DFT results

C15 TaV2 (space group Fd-3m) by rMS-RPBEl -> theoretical VBM–CBM gap 0.00 eV; vs observed: band gap = 0 eV (C-15, a metal, no gap)
GaAl4N2P3 (space group I-4m2), (001) plane strained biaxially by +0.8% by HISS+SOC -> theoretical VBM–CBM gap 1.06 eV
TaO (space group R-3m) by DFT (r2SCAN) -> lowest optical phonon frequency at Γ (imaginary shown as negative) 186.0 1/cm
Al5As2Bi3 (space group R3m) by PET-OMat-S (machine-learned potential) -> lowest optical phonon frequency at Γ (imaginary shown as negative) 29.76 1/cm